DFT results

| Crystal | Symmetry | System | Theory | Result |
|---|---|---|---|---|
| SnCd₂S₃ | P-3m1 | - | PET-OMat-S (machine-learned potential) | volume 22 A^3/atom |
| AlIn₅P₆ | P-4m2 | -2.4% uniaxial strain along [001] | GFN1-xTB (tight binding) | volume 25 A^3/atom |
| GaAl₃S₆ | R3 | - | PBE0@PBE | calculated Eg 3.5 eV |
| W₃TaGe₂Si₆ | Cm | - | PET-MAD-S 1.6 (machine-learned potential) | lowest q = 0 optical phonon frequency ν_opt (minus sign if imaginary) 108.8 cm^-1 |